Formula	Symmetry	Functional	Result
Ru3La2Ge	R-3m	r2SCAN	real part of the dielectric function at 633 nm -4.6; optical dielectric constant (imaginary part, 633 nm) 22
MnBa2Te3	Cmcm	HSE06	theoretical E_gap 2.10 eV